Simulation summary

Q: What does a collision-limit estimate on ωB97M(2)//PBE0-D3(BJ) give for the gas-phase reaction Zr(OH)3 → Zr(OH)2 + OH (remark: not checked against measurements; a ground state's spin is unsure)?
A: The log10 of the upper-bound first-order rate constant (s⁻¹) in the high-pressure limit at 200 °C is -45.3, the log10 of the upper-bound first-order rate constant (s⁻¹) in the high-pressure limit at 300 °C is -34.5 and the log10 of the upper-bound first-order rate constant (s⁻¹) in the high-pressure limit at 400 °C is -27.0.

Q: What does HSE give for I on S's site in free-standing monolayer 2H-WS2 (remark: not checked against measurements)?
A: The neutral-defect formation energy with μ_I from solid I and μ_S from α-S is 2.89 eV.